crystal; symmetry; system; functional; remark; result
gaseous difluorocarbene (CF2); -; C atom (bonded to 2 F), free gas-phase molecule; r²SCAN ΔSCF on r²SCAN+rVV10 geometries; -; "core-level C 1s binding energy (from the vacuum level, calibrated to one measured line) 298.20 eV; core-level C 1s binding-energy shift (relative to C bonded to 4 H in gaseous CH4) 7.36 eV; initial-state part of the C 1s shift (relative to C bonded to 4 H in gaseous CH4) 6.24 eV; final-state (screening) part of the C 1s shift (relative to C bonded to 4 H in gaseous CH4) 1.12 eV"
amorphous InGaZnO4 generated with a cooling rate of 270 K/ps; -; "In atom (bonded to 6 O; 3.61 Å from the defect) at interstitial H (charge -1; as H on metal; nearest metals In at 1.8 Å, In at 1.9 Å, In at 2.6 Å, Zn at 3.2 Å and In at 3.6 Å)"; r²SCAN; "not checked against measurements; a learned potential made the glass; usually not the lowest form at this charge; without the cell's charged background, about 0.2 eV higher per unit of positive charge; with the core hole its sign may differ"; "initial-state In 1s binding-energy shift (relative to its element's mean in the defect-free film) -0.31 eV; initial-state In 1s binding-energy shift (relative to the same atom without the defect) -0.12 eV"
the aqueous cleavage of the Si-O bond of Si(OH)F2-OH by HF with H3O⁺; -; 3 further explicit waters, etchant at 1 mol/L, its parts already together, associative path; PBE0-D3(BJ)/SMD//B3LYP-D4; this method missed its lab check; "Gibbs energy barrier at 25 °C (largest rise from the reactants or any minimum reached first) 49.9 kJ/mol; log10 of the Eyring rate per bond in s⁻¹ (25 °C, 1 mol/L of preassociated etchant) 4.0"
alpha-quartz SiO2; P3221; B on Si's site next to interstitial H, in its lowest form at each charge; HSE06; "the supercell may bias an open shell's anisotropy; a charge isn't stable at this strain; not checked against measurements"; transition level above the valence band top at +2% biaxial strain in the (001) plane (+1/0) -0.011 eV
Mo5Si3; No. 140; Va_Si center, site with 4 equivalent positions in the cell and 422 symmetry; r²SCAN; -; relaxation volume (128-site supercell) -5.3 Å³
the gas-phase dissociation SnHCl2 → SnHCl + Cl; -; -; PBE0-D3(BJ)//ωB97X-D3(BJ); not checked against measurements; bond dissociation energy at 0 K 2.52 eV
SiH4 on GaN(10-10) with each top-layer Ga capped by one F and each top-layer N by one H; -; adsorbed as the whole molecule, 1.01 per square nanometre; rev-vdW-DF2//r²SCAN+rVV10; not checked against measurements; adsorption energy (negative if bound) -0.28 eV
reaction Ru(cymene)(chd)* → Ru(cyclo[CH2CHCHCHCHCH])(cymene)* + H* on Ru(0001) precovered with 3.8 NH per nm²; -; 1.59 nm² cell, chd: 1,3-cyclohexadiene, cymene: p-cymene; r²SCAN+rVV10//rev-vdW-DF2; the same calculation in rev-vdW-DF2 missed its lab check on clean surfaces' barriers; activation barrier from the adsorbed reactant 0.77 eV
zinc blende Al0.67Sc0.33N with Ge on 12.5% of the cation sites and compensating vacancies on 4.17% of the cation sites; -; stress-free, one quasi-random Al24Sc16Ge6N48 cell; HSE06 on r²SCAN+rVV10 geometries; this method missed its lab check; computed band gap (counting any defect levels) 2.95 eV
m-HfO2; -; In_Hf center, charge 0, spin 1/2, about C1 symmetry, nucleus: Hf with 7 O at 2.07 to 2.18 Å, 2.07 Å from the atom with the most spin; r²SCAN on HSE06 geometries; a lower, rearranged state exists; net spin on the atom (in its Voronoi cell) -0.016 electrons
aqueous-phase reaction between CH3C(O)OOH and SiH2(OH)(SiH2F) forming CH3COOH and SiH2(OH)(OSiH2F); -; solutes in molecular (undissociated) form, 1 M in pure water, implicit solvation only; r²SCAN-D4/SMD//B3LYP-D4; checked against only a few measurements; Gibbs energy of reaction at 25 °C -554.7 kJ/mol
the gas-phase reaction Hf(OMe)3(OEt) → Hf(OMe)2(OEt) + OMe; -; -; PBE0-D3(BJ); not checked against measurements; "bond dissociation enthalpy at 298 K 462.5 kJ/mol; reaction entropy at 298 K and 1 bar 183 J/(mol K)"